* gas-phase insertion pathway from Al(CH3)2Cl + SiCl2 to Al(SiCl2CH3)(CH3)Cl: ωB97M-V//ωB97X-D3(BJ) ΔG of reaction at 400 °C and 1 bar -24.1 kJ/mol